Formula  Symmetry  Theory  Bulk modulus [GPa]
O8Ru2TaV  No. 44  MACE-MPA-0 (machine-learned potential)  218
Mg2Zn6SeS3Te4  Fmm2  SevenNet-l3i5 (machine-learned potential)  50
CaRu4Y5  No. 123  PBEsol  73
AuNi3PtSc  No. 160  PBEsol  192
Ca2HgBr6  C2/m  rVV10  19
V4O2H7F  P1  r2SCAN  66
Co2Ni3Pt4  No. 12  EAM (force field)  213
Ga2PAs  Pmc21  MACE-MPA-0 (machine-learned potential)  78
Ba2Pt3Zn6  P-62m  PBEsol  63
SrZn2InGa  I4mm  PBEsol  55
AgO2Rb  No. 63  PBEsol  31
trirutile NiO6Sb2  -  PET-OMat-S (machine-learned potential)  172
As3Cu4La4P  No. 44  PET-OMat-S (machine-learned potential)  88
Ru2W  No. 141  MACE-MPA-0 (machine-learned potential)  315
Ir4Nb3V  No. 139  PET-OMAD-S (machine-learned potential)  265
BaI6SrTl2  No. 146  SevenNet-l3i5 (machine-learned potential)  13
Al4NiRh5  No. 123  MACE-MPA-0 (machine-learned potential)  199
Al3IrMg2  No. 194  PBEsol  105
Ge2HfPTi2Zr3  No. 38  PET-OMAD-S (machine-learned potential)  130
C4HfNbV2  No. 160  PET-OMAD-S (machine-learned potential)  274
MoTaW2  No. 216  PET-OMat-S (machine-learned potential)  260
KRhS2  C2/m  HSE06  73
AsGe2Mg2PSb2  No. 5  HSE06  53
In2Al5As6Sb  R3m  PBEsol  61